| crystal | symmetry | theory | result |
|---|---|---|---|
| TaMnFeBe | F-43m | DFT-r2SCAN | enthalpy of formation 0.06 eV atom⁻¹ |
| La4BiO4I | C2/m | DFT-HSE06 | calculated bandgap energy 0.56 eV |